First-principles data

We ran HISS on a Si dangling bond (backed by three Si, a centre of the Pb family) near the interface of HfO₂/SiO₂ stack on Si(110) (bottom interface Si(110)/SiO₂, no. 4, 0.6 Å on the Si side) (remark: one site in one model; shallow levels aren't counted) and found that its stable charge with the Fermi level at the VBM of Si is 1 e and its stable charge with the Fermi level at the CBM of Si is -1 e. We ran TASK on an O vacancy with added N near the interface of SiO2 on Si(001) (model 3) (0.4 Å into the amorphous SiO2 from interface 1) (remark: one site in one model; shallow levels aren't counted; the defect moves or rebonds away from this site; its rebonding leaves an atom further out short of a bond) and found that its stable charge with the Fermi level at the VBM of Si is 1 e and its stable charge with the Fermi level at the CBM of Si is 0.00 e.